Computed values

Task: estimate the HSE06-D3(BJ)//r²SCAN+rVV10 result for the etch step *OH + *OH → *O + H2O(g) (H2O forming from OH and a neighbouring OH; once the site has reacted with 2 HCl) on pristine (1-102) facet of α-Al2O3 (1.22 nm² supercell) (remark: not checked against measurements; the initial surface may have a lower form).
Answer: activation barrier 1.56 eV and reverse barrier (from the adsorbed products) 0.09 eV

Q: What does rev-vdW-DF2//r²SCAN+rVV10 give for the etch step SOCl2(g) → Cl (on 1 Ga) + SOCl (on 1 As) (SOCl2 breaking its S-Cl bond) on (110) face of GaAs with no preadsorbed species (1.35 nm² supercell) (remark: not checked against measurements; a lower path may exist)?
A: The activation barrier (from the adsorbed state) is 0.04 eV, the transition-state energy (relative to the separated reactants) is -0.50 eV, the reverse barrier is 1.09 eV and the overall barrier (largest rise from any state to a later one) is 0.04 eV.

Task: estimate the RPBE//r²SCAN+rVV10 result for the etch step (*O)3SiCl + HF(g) + NH3(g) → (*O)2SiClF + *OH + NH3(g) (HF breaking the Si-O back bond, with NH3 as the proton's relay) on α-cristobalite SiO2(101) with a surface chlorine density of 4.9 nm⁻² (1.63 nm² supercell) (remark: r2SCAN+rVV10 missed its lab check on barriers).
Answer: activation barrier (from the adsorbed state) 1.03 eV, transition-state energy (relative to the separated reactants) 0.77 eV and reverse barrier (from the adsorbed products) 0.30 eV

Q: What does HSE06-D3(BJ)//r²SCAN+rVV10 give for the ligand transfer Cl* + BBr3 → Br* + BClBr2, which hands Br to a top Ni atom (originally bonded to 5 Cl) on NiCl2(10-14) slab (surface unit cell of 1.44 nm²) (remark: r2SCAN+rVV10 missed its lab check on barriers; a lower path may exist; the saddle may be that of another motion)?
A: The activation barrier (from the adsorbed state) is 1.54 eV, the transition-state energy (relative to the separated reactants) is 0.59 eV, the reverse barrier (from an intermediate) is 1.42 eV and the overall barrier (largest rise from any state to a later one, desorption included) is 1.54 eV.